First-principles data

- cubic VMgO2 [Fd-3m]: r2SCAN+U electron density of states mass 0.39 m_e, effective density of conduction states at 300 K 6.1e+18 per cm³, distance to the next conduction band of its spin 0.66 eV, hole mass 7.3 m_e, hole density of states mass 9.6 m_e, effective density of valence states at 300 K 7.4e+20 per cm³
- cubic Mn4TaMg [F-43m]: DFT-r2SCAN quadrupole coupling size (Ta) 467 MHz, highest NQR line (Ta) 100 MHz, field gradient Vzz (Mn) -3.33 ×10²¹ V/m², field gradient's asymmetry (Mn) 0.59, quadrupole coupling size (Mn) 26.6 MHz, highest NQR line (Mn) 7.52 MHz
- orthorhombic SnSr2BaS4 [Imma]: r2SCAN+rVV10 distance to the next valence band 0.14 eV
- tetragonal Pd6HfSb [P4/mmm]: DFT-r2SCAN states at the Fermi level 0.47 per eV per atom